DFT results

formula; space group; case; theory; remark; surface energy [J/m2]
In2ScYN4(010) slab; P21/m, No. 11; 5.0 Å film; HSE; -; 2.1
Co2Si3(0001) slab; P-3m1, No. 164; 18.5 Å film; r²SCAN; -; 1.6
LiVF4; Cmmm; (010) surface, 10.0 Å film; SevenNet-l3i5 (machine-learned potential); -; 0.1
Sn4RhLa2(010) slab; Amm2, No. 38; 9.2 Å film; optB88-vdW; doubtful: it includes the strain energy of another functional's geometry; 1.0
alpha-uranic oxide(10-10) slab; P-3m1, No. 164; 9.8 Å film; PBEsol+U; doubtful: it includes the strain energy of another functional's geometry; 0.6
HgFr2F2Cl2(100) slab; I4/mmm, No. 139; 9.9 Å film; r²SCAN+D3(BJ)-ATM; -; 0.3
CdKRbO2(110) slab; I4mm, No. 107; 8.5 Å film; GGA-PBEsol; -; 0.2
Cu2SiSSe2(100) slab; Cmc21, No. 36; 5.7 Å film; LDA; doubtful: it includes the strain energy of another functional's geometry; 0.4
GeSi2O6; C2/c; (010) surface, 11.1 Å film; MACE-MPA-0 (machine-learned potential); -; 1.9
TeSe(001) slab; P212121, No. 19; 11.2 Å film; GGA-PBEsol; -; 0.1
PdIrRu(11-20) slab; P3m1, No. 156; 8.1 Å film; PET-OMAD-S (machine-learned potential); -; 2.7
AgCr2S4(001) slab; C2/m, No. 12; 15.8 Å film; r²SCAN; doubtful: it includes the strain energy of another functional's geometry; 1.1
Ti6C3O2; C2/m; (110) surface, 4.3 Å film; MACE-MPA-0 (machine-learned potential); -; 2.6
FeMo4Nb5(110) slab; P4/mmm, No. 123; 9.0 Å film; HSE; doubtful: it includes the strain energy of another functional's geometry; 2.7
Bi2AuRb2Cs3(10-10) slab; R-3m, No. 166; 9.1 Å film; GGA-PBEsol; -; 0.3
GaInHf4N2(11-20) slab; P-6m2, No. 187; 6.4 Å film; HSE; doubtful: it includes the strain energy of another functional's geometry; 1.9
RbNbCl6; R-3m; (11-20) surface, 14.4 Å film; r²SCAN; -; 0.0
Co5IrSc6(010) slab; Cmmm, No. 65; 19.7 Å film; GGA-PBEsol; -; 2.0
PdCoLaP2(110) slab; P4/nmm, No. 129; 4.1 Å film; HSE12; doubtful: it includes the strain energy of another functional's geometry; 1.3
Cs2KRhF6; Fm-3m; (110) surface, 6.4 Å film; r²SCAN; -; 0.4
SrTiF6 (strontium fluorotitanate); Fm-3m, No. 225; (001) face, 12.8 Å film; r²SCAN; -; 0.3
KSrSb; P63/mmc; (10-10) surface, 20.0 Å film; SCAN+rVV10; doubtful: it includes the strain energy of another functional's geometry; 1.0
AuAg2In; I-4m2; (100) surface, 8.3 Å film; rVV10; doubtful: it includes the strain energy of another functional's geometry; 0.9
NiRu3Mo2(11-20) slab; P-6m2, No. 187; 8.2 Å film; r²SCAN; doubtful; 2.6
Fe5Co3Pt2; P4/mmm; (110) surface, 7.7 Å film; GGA-PBEsol; -; 2.6
Li4SSe(101) slab; P4/mmm, No. 123; 16.7 Å film; GGA-PBEsol; -; 0.3
AlPtCa(010) slab; Pbcm, No. 57; 11.3 Å film; BEEF-vdW; doubtful: it includes the strain energy of another functional's geometry; 1.2
Mo5WTa6(001) slab; Immm, No. 71; 20.3 Å film; GGA-PBEsol; -; 3.0
PtCaSiGe2(100) slab; I4mm, No. 107; 8.7 Å film; r²SCAN; -; 0.8
SrPdGa2; R-3m; (11-20) surface, 6.5 Å film; r²SCAN; -; 0.9
half-Heusler NiScSb(110) slab; -; 10.7 Å film; LDA; doubtful: it includes the strain energy of another functional's geometry; 1.8
SnBa3Cl2(100) slab; Immm, No. 71; 9.5 Å film; GGA-PBEsol; -; 0.5